monoclinic HfO2 [P21/c], C on O's site next to W on Hf's site, charge -2, spin 1, on the O site with 4 Hf at a mean 2.20 Å, about C1 symmetry, nucleus: Hf with 7 O at 2.03 to 2.27 Å, 3.92 Å from the atom with the most spin by r2SCAN on HSE06 geometries → spin density integrated over the atom's Voronoi cell 0.010 electrons